Computed values

Ba2NiF6, (0001) surface slab, thickness ≈ 9 Å, indices referred to the ordered cell, Ca substituted for the outermost Ba
functional: rVV10
ionization energy: 5.61 eV

Nb2Au (100) surface (space group P4/nmm, No. 129), thickness t = 8.4 Å
functional: HISS+SOC
vacuum work function: 3.74 eV